{"compound": "V2HfMoSe8", "space_group": "Cmmm", "method": "DFT (PBE)", "formation energy [eV atom⁻¹]": -0.60}
{"compound": "HfMoS4", "space_group": "C2/m", "method": "optB88-vdW", "remark": "doubtful: it includes the strain energy of another functional's geometry", "formation energy [eV atom⁻¹]": -1.23}
{"compound": "MoPtSe4", "space_group": "P2/m", "method": "rVV10", "remark": "not the ground state", "formation energy [eV atom⁻¹]": -0.23}
{"compound": "chalcopyrite MgSiP2", "space_group": "I-42d", "method": "DFT (PBEsol)", "formation energy [eV atom⁻¹]": -0.42}
{"compound": "Ce3GaBr3", "space_group": "Pm-3m", "method": "PET-OMat-S (machine-learned potential)", "formation energy [eV atom⁻¹]": -1.27}
{"compound": "CoPt2NiAl4", "space_group": "Pm", "method": "SevenNet-l3i5 (machine-learned potential)", "formation energy [eV atom⁻¹]": -0.81}
{"compound": "PbSn4SeTe4", "space_group": "I4mm", "method": "PET-MAD-S 1.6 (machine-learned potential)", "formation energy [eV atom⁻¹]": -0.34}
{"compound": "Sb2Se2Te", "space_group": "R3m", "method": "PBE+D3(BJ)", "formation energy [eV atom⁻¹]": -0.23}